## the reaction Ru(C2H5)Cp(CO)2* → Ru(C2H4)Cp(CO)2* + H* on Ru(10-15) precovered with 8.9 CO per nm², 1.69 nm² cell
harmonic transition-state theory on r2SCAN+rVV10//rev-vdW-DF2 results
remark: the same calculation in rev-vdW-DF2 missed its lab check on clean surfaces' barriers; may be too fast, as any rise to the separated fragments isn't counted
log10(k$_{1}$/s⁻¹), forward step, T = 200 °C: 3.6
log10(k$_{1}$/s⁻¹), forward step, T = 300 °C: 5.1
log10(k$_{1}$/s⁻¹), forward step, T = 400 °C: 6.3

## *HCOOH → *HCOO + *H on Mo(321) predosed with bromine to 6.3 atoms nm⁻², periodic surface cell of 1.11 square nanometres
harmonic transition-state theory on RPBE//rev-vdW-DF2 results
remark: the reactant is unbound in this method, so this means little
log10(k$_{1}$/s⁻¹), forward step, T = 200 °C: 13.0
log10(k$_{1}$/s⁻¹), forward step, T = 300 °C: 13.1
log10(k$_{1}$/s⁻¹), forward step, T = 400 °C: 13.1

## reaction AlH(CH3)2* → Al(CH3)2* + H* on Al-terminated RuAl(100) precovered with 2.5 Me-amd per nm², 1.61 nm² cell, Me-amd: N,N'-dimethylacetamidinate
harmonic transition-state theory on optB88-vdW//rev-vdW-DF2 results
remark: the same calculation in rev-vdW-DF2 missed its lab check on clean surfaces' barriers
log10(k$_{1}$/s⁻¹), forward step, T = 200 °C: 4.2
log10(k$_{1}$/s⁻¹), forward step, T = 300 °C: 5.8
log10(k$_{1}$/s⁻¹), forward step, T = 400 °C: 7.0
log10 k$_{b}$ (s⁻¹ per site, unit coverages) at 300 °C: 11.0
common logarithm of the reaction probability per surface collision from the gas phase at 300 °C, layer blocking not included: 0.0

## dissociation of adsorbed (CH3)2NNH2 into adsorbed CH3N(CH2)NH2 and H on Rh(111) with 1.9 preadsorbed Cp ligands per nm², 1.57 nm² cell
harmonic transition-state theory on rev-vdW-DF2 results
remark: this method missed its lab check on clean surfaces' barriers; may be too fast, as any rise to the separated fragments isn't counted
log10(k$_{1}$/s⁻¹), forward step, T = 200 °C: 6.5
log10(k$_{1}$/s⁻¹), forward step, T = 300 °C: 7.5
log10(k$_{1}$/s⁻¹), forward step, T = 400 °C: 8.3

## reaction SiCH3* → CH3* + Si* on Si-terminated HfSi(210) (axes b < c < a)
harmonic transition-state theory on r2SCAN+rVV10//rev-vdW-DF2 results
remark: the same calculation in rev-vdW-DF2 missed its lab check on barriers
log10(k$_{1}$/s⁻¹), forward step, T = 200 °C: 4.5
log10(k$_{1}$/s⁻¹), forward step, T = 300 °C: 5.9
log10(k$_{1}$/s⁻¹), forward step, T = 400 °C: 6.8
log10 k$_{b}$ (s⁻¹ per site, unit coverages) at 300 °C: 8.4

## reaction Ir(MeCp)(chd)* → Ir(MeCp)* + chd* on Ir(211), chd: 1,3-cyclohexadiene
harmonic transition-state theory on r2SCAN+rVV10//rev-vdW-DF2 results
remark: the same calculation in rev-vdW-DF2 missed its lab check on barriers; an adsorbate's ring lies on the surface, and has nearly left its metal; DFT didn't follow the whole path; an earlier saddle may be higher
log10(k$_{1}$/s⁻¹), forward step, T = 200 °C: 7.6
log10(k$_{1}$/s⁻¹), forward step, T = 300 °C: 8.6
log10(k$_{1}$/s⁻¹), forward step, T = 400 °C: 9.2

## reaction Hf(MeCp)(NH3)* → Hf(NH3)* + (MeCp)* on Hf/N-terminated HfN(100)
harmonic transition-state theory on RPBE//rev-vdW-DF2 results
remark: the saddle has no imaginary mode on a rigid slab; DFT didn't follow the whole path
log10(k$_{1}$/s⁻¹), forward step, T = 200 °C: -2.2
log10(k$_{1}$/s⁻¹), forward step, T = 300 °C: 0.5
log10(k$_{1}$/s⁻¹), forward step, T = 400 °C: 2.3
log10 k$_{b}$ (s⁻¹ per site, unit coverages) at 300 °C: 7.6

## reaction CN* → C* + N* on Al/Cu-terminated θ-CuAl2(101)
harmonic transition-state theory on r2SCAN+rVV10//rev-vdW-DF2 results
remark: the same calculation in rev-vdW-DF2 missed its lab check on barriers; the saddle has no imaginary mode on a rigid slab; the surface itself rearranges
log10(k$_{1}$/s⁻¹), forward step, T = 200 °C: -5.7
log10(k$_{1}$/s⁻¹), forward step, T = 300 °C: -2.5
log10(k$_{1}$/s⁻¹), forward step, T = 400 °C: -0.3

## reaction Zr(CH3O)(MeCp)2(CH3)* → Zr(MeCp)2(CH3)* + CH3O* on Al-terminated D023-ZrAl3(110)
harmonic transition-state theory on rev-vdW-DF2 results
remark: this method missed its lab check on barriers; the barrier may be too low, as DFT didn't follow the whole path
log10(k$_{1}$/s⁻¹), forward step, T = 200 °C: 3.0
log10(k$_{1}$/s⁻¹), forward step, T = 300 °C: 4.6
log10(k$_{1}$/s⁻¹), forward step, T = 400 °C: 5.8
log10 k$_{b}$ (s⁻¹ per site, unit coverages) at 300 °C: -1.1
log10 of the probability of reaction per surface impingement from the gas at 300 °C: -4.6

## CH$_{3}$CH(CH$_{3}$)CH$_{3}$* → CH$_{3}$CH(CH$_{2}$)CH$_{3}$* + H* on the Al-terminated NiAl(100) surface
harmonic transition-state theory on optB88-vdW//rev-vdW-DF2 results
remark: the same calculation in rev-vdW-DF2 missed its lab check on barriers
log10(k$_{1}$/s⁻¹), forward step, T = 200 °C: 2.3
log10(k$_{1}$/s⁻¹), forward step, T = 300 °C: 4.0
log10(k$_{1}$/s⁻¹), forward step, T = 400 °C: 5.2
log10 k$_{b}$ (s⁻¹ per site, unit coverages) at 300 °C: -1.6
log10 of the probability of reaction per surface impingement from the gas at 300 °C: -7.4

## reaction Co(iPr-amd)2* → Co(CH3CH(CH3)NC(CH3)NC(CH3)CH3)(iPr-amd)* + H* on Co/Si-terminated CoSi(100) precovered with 0.6 iPr-amd per nm², 1.56 nm² cell, iPr-amd: N,N'-diisopropylacetamidinate
harmonic transition-state theory on r2SCAN+rVV10//rev-vdW-DF2 results
remark: the same calculation in rev-vdW-DF2 missed its lab check on clean surfaces' barriers; the energy of spin polarization is rev-vdW-DF2's; an adsorbed state may be short-lived; DFT didn't follow the whole path; the slab's lower magnetic state isn't used; may be too fast, as any rise to the separated fragments isn't counted; may be off by tenths of an eV, from the treatment of spin; may be bound too weakly, as this method favours another spin
log10(k$_{1}$/s⁻¹), forward step, T = 200 °C: -2.4
log10(k$_{1}$/s⁻¹), forward step, T = 300 °C: 0.2
log10(k$_{1}$/s⁻¹), forward step, T = 400 °C: 2.1

## the reaction Ru(CO)4* → Ru(CO)3* + CO* on Ru/Si-terminated CsCl-type RuSi(110) precovered with 5.1 Cl per nm², 0.97 nm² cell
harmonic transition-state theory on r2SCAN+rVV10//rev-vdW-DF2 results
remark: the same calculation in rev-vdW-DF2 missed its lab check on clean surfaces' barriers; the layer rearranges into a higher form than its reference, and a lower one may exist; the barrier may be too high, as the path starts above the reactants' lowest state; the saddle has no imaginary mode on a rigid slab; may be too fast, as any rise to the separated fragments isn't counted
log10(k$_{1}$/s⁻¹), forward step, T = 200 °C: 3.8
log10(k$_{1}$/s⁻¹), forward step, T = 300 °C: 5.2
log10(k$_{1}$/s⁻¹), forward step, T = 400 °C: 6.3